HSE run on Nb2AlC MAX phase (P63/mmc) finished: DOS within ~0.2 eV of E_F = 0.324 states/eV per atom
r2SCAN+SOC run on HfTiSi (I4/mmm) finished: DOS within ~0.2 eV of E_F = 0.827 states/eV per atom, energy per atom referenced to the P6̄2m structure = 39.84 meV atom⁻¹
TM run on SnTaZrS₆ (P3m1, No. 156), at 2 GPa finished: DOS within ~0.2 eV of E_F = 0.283 states/eV per atom
r2SCAN+D3(BJ) run on Sn₂Al₃RhSc₃ (P6̄2m, No. 189) finished: DOS within ~0.2 eV of E_F = 0.312 states/eV per atom
optB88-vdW run on WMo3N4 (Pmm2) finished: DOS within ~0.2 eV of E_F = 0.557 states/eV per atom
r2SCAN-L run on CuAl3 (P4/nmm) finished: DOS within ~0.2 eV of E_F = 0.331 states/eV per atom
r²SCAN run on Ru₂Nb (P6₃/mmc, No. 194), on the lattice of MoRu2 finished: DOS within ~0.2 eV of E_F = 0.930 states/eV per atom, ħω_p (directional average) = 6.268 eV, ω_p (basal plane) = 6.645 eV, free-carrier plasma energy in the c direction = 5.435 eV, (ρλ)_avg over directions = 6.452 10⁻¹⁶ Ω m², in-plane ρλ product = 5.704 10⁻¹⁶ Ω m²
r2SCAN+rVV10+SOC run on Ta3B4 (Immm) finished: DOS within ~0.2 eV of E_F = 0.253 states/eV per atom
r2SCAN+SOC run on Ag₂SiSn (P4/mmm, No. 123) finished: DOS within ~0.2 eV of E_F = 0.328 states/eV per atom
MS-PBEl run on Zr₂N (I4₁/amd, No. 141) finished: DOS within ~0.2 eV of E_F = 0.404 states/eV per atom, energy per atom referenced to the P42/mnm structure = 1.63 meV atom⁻¹
r²SCAN run on PtRh₂ScB (P4/mmm, No. 123) finished: DOS within ~0.2 eV of E_F = 0.047 states/eV per atom
r²SCAN run on gamma-TiAl (P4/mmm) finished: DOS within ~0.2 eV of E_F = 0.806 states/eV per atom, mean carrier speed at the Fermi energy = 4.043 10⁵ m/s